Simulation summary

According to r²SCAN, RuNb2Zr (space group Immm) has a ΔH_f of -0.30 eV per atom.